DFT results

| Crystal | Space group | Method | Atomic volume [Å³ per atom] |
|---|---|---|---|
| CuAgZnSiS2Te2 | C2, No. 5 | HSE06 hybrid DFT | 23.8 |
| Rb3RhClF5 | Cm, No. 8 | r2SCAN meta-GGA | 23.6 |
| La2Pt2GaGe5 | Amm2, No. 38 | DFT (PBEsol) | 19.9 |
| MgRh3In2 | P-3m1, No. 164 | MACE-MPA-0 (machine-learned potential) | 16.5 |
| In3Se2 | C2/m, No. 12 | DFT (PBEsol) | 26.0 |
| GaAlAs2 | P-3m1 | DFT (PBEsol) | 18.5 |
| GdCu2 | Fd-3m, No. 227 | MACE-MPA-0 (machine-learned potential) | 17.5 |
| CuAg3Ge2S6 | P1 | r2SCAN meta-GGA | 21.1 |